formula & case & functional & remark & ¹⁷O quadrupole coupling constant (C_Q) [MHz] & ηQ \\
\hline
amorphous phase of InGaZnO4 (3 K/ps quench) & O atom (bonded to 3 In and 1 Zn; 3.23 Å from the defect) at interstitial H (charge -1; as H on metal; nearest metals Zn at 1.7 Å, Zn at 1.9 Å, In at 2.2 Å, Ga at 2.7 Å and Ga at 3.1 Å) & r²SCAN & such values missed their lab check; a learned potential made the glass; usually not the lowest form at this charge; includes a lasting rearrangement of the glass & 1.72 & 0.19 \\